| crystal | space group | system | functional | remark | result |
|---|---|---|---|---|---|
| Ra2TeH2 | I4/mmm | (101) surface, 8.5 Å film | HSE06 hybrid DFT | - | surface formation energy 0.4 J/m² |
| Nb₄WSe₁₀ | Cm | neutral vacancy on the selenium sublattice (site 3 of 10), 45-atom simulation cell, with respect to the elemental phases | rVV10 | doubtful: it relaxed to a cell whose proportions differ from the given one's by over 8% | formation energy E_f 3.4 eV |
| Ca2Mg3La | P4/mmm | - | DFT (PBEsol) | - | density of states within about 0.4 eV of the Fermi energy 0.945 states/eV per atom |
| MgAlGaSnAs₄ | I4̄ | - | r2SCAN meta-GGA | - | bulk modulus B0 63 GPa |
| A15 V₃Pd | - | silicon substituting for palladium, 25% Si-doped | r2SCAN+SOC | - | density of states within about 0.4 eV of the Fermi energy 0.924 states/eV per atom |
| TaSn₃S₇Se | P3m1 | neutral selenium antisite on the tin site (site 3 of 3), 36-atom simulation cell, with respect to the elemental phases | r2SCAN+D3(BJ) | - | formation energy E_f 2.6 eV |
| AgCu2SbSe4 | I-42m | Hg substituting for Ag, 1 in 4 | HSE06 hybrid DFT | - | density of states within about 0.4 eV of the Fermi energy 0.179 states/eV per atom |
| Ga₅N₂As₂Sb | R3m | (112̄0)-oriented surface, film thickness 7.4 Å | TM | doubtful: it includes the strain energy of another functional's geometry | surface formation energy 0.1 J/m² |
| CsAlH₂ | Cmcm | (100)-oriented surface, film thickness 14.8 Å | vdW-DF3-opt2 | doubtful: it includes the strain energy of another functional's geometry | surface formation energy 0.4 J/m² |
| Au2Ag3In2 | C2/m | - | r2SCAN meta-GGA | - | a-axis length 9.699 Å; b lattice parameter 4.046 Å; cell parameter along the c axis 6.734 Å; crystal density 11.98 g/cc; average nearest-neighbour interatomic distance 2.899 Å; β angle of the conventional unit cell 96.56 ° |
| ZnMoO₄ | - | cadmium substituting for zinc in a sheet, 1-in-6 replacement | r2SCAN meta-GGA | - | energy of substitution 0.7 eV |
| SrPdCuGe2 | I-4m2 | - | HSE06 hybrid DFT | - | density of states within about 0.4 eV of the Fermi energy 0.365 states/eV per atom |
| ScCo₄Sb₂ | P4₂/mnm | (100)-oriented surface, film thickness 10.9 Å | HSEsol | - | theoretical band-gap energy 0.0 eV |
| HfGeN2O | Cc | - | SG4 | - | harmonic average of the effective mass of holes over crystal directions 2.979 m_e |
| La₄AlGa₃O₁₂ | P1̄ | - | r2SCAN meta-GGA | doubtful: this method may have relaxed the cell to another structure than the given one | bulk modulus B0 190 GPa |
| Ba₅Sb₄ | Cmce | (001)-oriented surface, film thickness 18.0 Å | r2SCAN meta-GGA | - | ionization potential (IP) 2.5 eV |